With r²SCAN, we obtain for an O atom (bonded to 2 Ga and 1 Zn; 2.47 Å from the defect) at interstitial H (charge -1; as H on metal; nearest metals Ga at 1.6 Å, Zn at 2.1 Å, Ga at 2.3 Å, Ga at 2.9 Å and Ga at 3.1 Å) in amorphous gallium zinc oxide with an atomic Ga:Zn ratio of 2:1 (remark: such values missed their lab check; a learned potential made the glass; usually not the lowest form at this charge; includes a lasting rearrangement of the glass) an oxygen-17 quadrupolar coupling C_Q of 5.42 MHz and an asymmetry parameter η of the electric field gradient tensor of 0.12.

With LAK on r2SCAN geometries, we obtain for an O atom (bonded to 2 In and 1 Ga; 3.23 Å from the defect) at interstitial H (charge +1; as a hydroxyl; nearest metals In at 2.5 Å, Zn at 2.5 Å, Zn at 2.8 Å, In at 2.9 Å and In at 3.0 Å) in amorphous indium gallium zinc oxide with an atomic ratio of In:Ga:Zn = 3:2:1 (remark: such values missed their lab check; a learned potential made the glass) an oxygen-17 quadrupolar coupling C_Q of 4.32 MHz.

Calculations on an O atom (bonded to 4 In; 3.94 Å from the defect) at interstitial H (charge -1; as a hydroxyl; nearest metals In at 2.6 Å, In at 2.6 Å, Zn at 2.8 Å, In at 2.9 Å and Zn at 3.1 Å) in amorphous In-Ga-Zn oxide (In:Ga:Zn = 2:1:2) with LAK on r2SCAN geometries (remark: such values missed their lab check; a learned potential made the glass; it may ionize in a larger cell; metals trap two of the electrons, and in HSE06 such forms are almost never as stable as charge +1) yield an oxygen-17 quadrupolar coupling C_Q of -2.26 MHz.

With HSE06 on r2SCAN geometries, we obtain for an O atom (bonded to 3 In and 1 Ga; to 2 In and 1 Ga without the defect; 2.41 Å from the defect) at an O vacancy (charge +2; the missing O was bonded to 2 In and 2 Ga; nearest metals In at 1.8 Å, Ga at 2.1 Å, In at 2.2 Å, Ga at 2.6 Å and Ga at 3.4 Å) in amorphous indium gallium oxide with an atomic In:Ga ratio of 2:1 (remark: such values missed their lab check; a learned potential made the glass; includes a lasting rearrangement of the glass) an oxygen-17 quadrupolar coupling C_Q of 4.41 MHz.

Calculations on an O atom (bonded to 4 In at 2.03 to 2.32 Å) in amorphous indium zinc oxide with an atomic In:Zn ratio of 1:1 (melt-quench model no. 6, without defects) with r²SCAN (remark: such values missed their lab check; a learned potential made the glass) yield an oxygen-17 quadrupolar coupling C_Q of -4.52 MHz and an asymmetry parameter η of the electric field gradient tensor of 0.43.

Calculations on an O atom (bonded to 1 In and 3 Zn; 2.79 Å from the defect) at an O vacancy holding two H (charge 0; as one H on metal and a hydroxyl; the missing O was bonded to 3 In; nearest metals In at 2.0 Å, In at 2.2 Å, In at 2.3 Å, Zn at 3.0 Å and In at 3.2 Å) in non-crystalline InGaZnO₄ with r²SCAN (remark: such values missed their lab check; a learned potential made the glass; includes a lasting rearrangement of the glass) yield an oxygen-17 quadrupolar coupling C_Q of -0.88 MHz and an asymmetry parameter η of the electric field gradient tensor of 0.68.

With LAK on r2SCAN geometries, we obtain for an O atom (bonded to 1 In, 1 Ga and 1 Zn; 3.82 Å from the defect) at an O vacancy with one H 2.3 Å away (charge -1; as H on metal; the missing O was bonded to 3 In; the metals nearest to the vacant site are In at 1.5 Å, In at 1.9 Å, In at 2.3 Å, In at 3.1 Å and In at 3.5 Å) in amorphous In-Ga-Zn oxide (In:Ga:Zn = 10:1:1) (remark: such values missed their lab check; a learned potential made the glass; it may ionize in a larger cell; metals trap two of the electrons, and in HSE06 such forms are almost never as stable as charge +1) an oxygen-17 quadrupolar coupling C_Q of 4.72 MHz.

Calculations on an O atom (bonded to 1 In and 3 Ga; 2.75 Å from the defect) at an O vacancy (charge 0; the missing O was bonded to 3 In and 1 Ga; nearest metals In at 1.7 Å, Ga at 2.1 Å, In at 2.3 Å, In at 2.4 Å and Ga at 3.0 Å) in amorphous indium gallium oxide with an atomic In:Ga ratio of 1:2 with HSE06 on r2SCAN geometries (remark: such values missed their lab check; a learned potential made the glass) yield an oxygen-17 quadrupolar coupling C_Q of -1.64 MHz.

With r²SCAN, we obtain for an O atom (bonded to 1 In and 2 Ga; 3.10 Å from the defect) at an O vacancy holding one H (charge -1; as H on metal; the missing O was bonded to 1 In and 2 Ga; nearest metals Ga at 1.4 Å, Ga at 1.6 Å, In at 2.4 Å, Ga at 2.9 Å and Ga at 3.4 Å) in amorphous In-Ga oxide (In:Ga = 1:5) (remark: such values missed their lab check; a learned potential made the glass; metals trap two of the electrons, and in HSE06 such forms are almost never as stable as charge +1) an oxygen-17 quadrupolar coupling C_Q of 6.26 MHz and an asymmetry parameter η of the electric field gradient tensor of 0.50.

Calculations on an O atom (bonded to 4 Zn; 2.53 Å from the defect) at interstitial H (charge +1; as a hydroxyl; nearest metals Zn at 2.4 Å, Zn at 2.4 Å, Zn at 2.4 Å, Ga at 2.6 Å and Zn at 2.8 Å) in amorphous gallium zinc oxide with an atomic Ga:Zn ratio of 1:2 with r²SCAN (remark: such values missed their lab check; a learned potential made the glass; includes a lasting rearrangement of the glass) yield an oxygen-17 quadrupolar coupling C_Q of -1.33 MHz and an asymmetry parameter η of the electric field gradient tensor of 0.56.

Calculations on an O atom (bonded to 1 Ga and 2 Zn; 3.51 Å from the defect) at interstitial H (charge -1; as a hydroxyl; nearest metals Zn at 2.6 Å, Zn at 2.6 Å, Zn at 2.6 Å, Ga at 2.7 Å and Zn at 2.7 Å) in amorphous indium gallium zinc oxide with an atomic ratio of In:Ga:Zn = 1:3:6 with HSE06 on r2SCAN geometries (remark: such values missed their lab check; a learned potential made the glass; metals trap two of the electrons, and in HSE06 such forms are almost never as stable as charge +1; includes a lasting rearrangement of the glass) yield an oxygen-17 quadrupolar coupling C_Q of -5.10 MHz.

Calculations on an O atom (bonded to 1 Ga and 3 Zn; 3.73 Å from the defect) at interstitial H (charge -1; as a hydroxyl; nearest metals Zn at 2.2 Å, Zn at 2.5 Å, Ga at 2.7 Å, Ga at 2.8 Å and Ga at 3.0 Å) in amorphous Ga-Zn oxide (Ga:Zn = 1:1) with LAK on r2SCAN geometries (remark: such values missed their lab check; a learned potential made the glass; metals trap two of the electrons; the sign means little, as η is near 1) yield an oxygen-17 quadrupolar coupling C_Q of 1.98 MHz.